With r2SCAN meta-GGA, we obtain for Ba3 In3 Pt2 (#63) a reflectivity for light of wavelength 450 nm of 42 %, a reflectivity for light of wavelength 550 nm of 42 %, a reflectivity for light of wavelength 633 nm of 52 % and a reflectivity for light of wavelength 650 nm of 54 %.
Calculations on Sb1 Ta2 Ti1 (#40) with r2SCAN meta-GGA yield a modulus of rigidity (G) of 50.4 GPa, a Young modulus of 138 GPa, a Poisson ratio of 0.37, a calculated density of 12.2 g/cm^3, a bulk modulus of 172 GPa and an AU of 1.3.